Q: What does DFT (PBEsol) give for rhombohedral CaSb2TiO6 (R3)?
A: The ΔEf is -2.19 eV atom⁻¹.

Task: estimate the DFT (r2SCAN) result for tetragonal Mg3SnTe4 (P4/mmm).
Answer: lowest optical-branch frequency at the BZ center (negative for an imaginary mode) 40.71 cm⁻¹

Q: What does MS1 give for HfNiCuIn (F-43m)?
A: The mean atomic volume is 15.3 Å³ per atom.

Task: estimate the PET-OMat-S (machine-learned potential) result for cubic ScCo4Zn (F-43m).
Answer: ΔEf -0.20 eV atom⁻¹

Q: What does DFT (PBEsol) give for orthorhombic Pb4GeTe5 (Immm)?
A: The B0 is 46 GPa.

Q: What does DFT (r2SCAN) give for orthorhombic HgCd3Se2Te2 (Cmm2)?
A: The calculated band-gap energy is 0.51 eV.

Task: estimate the TASK result for tetragonal Cd2GeSiP4 (I-4).
Answer: directionally averaged hole effective mass (harmonic mean) 0.309 mₑ

Task: estimate the DFT (PBEsol) result for monoclinic K6Cu2IBr3 (C2) (at the lattice parameters of K6Au2IBr3).
Answer: calculated lowest direct bandgap 2.329 eV

Task: estimate the PET-MAD-S 1.6 (machine-learned potential) result for orthorhombic ordered GeSe0.25Te0.75 (Cmmm).
Answer: Voigt–Reuss–Hill shear modulus 37.56 GPa, E_VRH 90.77 GPa, νH 0.208, longitudinal wave speed cL in a polycrystal 4.089 km s⁻¹, shear sound speed (polycrystalline) 2.482 km s⁻¹ and Debye temperature from elastic constants 277.0 K

Task: estimate the SG4 result for NbRuGe (P-6m2).
Answer: DOS within ~0.2 eV of EF 0.496 states/eV per atom, Fermi-surface average of vF 5.699 10⁵ m/s, Drude plasma energy ħω_p averaged over directions 5.540 eV, in-plane Drude plasma frequency 4.825 eV, Drude plasma energy ħω_p along the c axis 6.745 eV and ρ0λ averaged over transport directions 10.08 10⁻¹⁶ Ω m²

Q: What does DFT (r2SCAN) give for rhombohedral Pt3Si2 (R-3m)?
A: The mean atomic volume is 16.2 Å³ per atom.

Task: estimate the DFT (PBEsol) result for cubic Mg6HfO8 (Fm-3m) (remark: without LO-TO splitting).
Answer: highest-frequency Γ mode without LO–TO splitting 675 cm⁻¹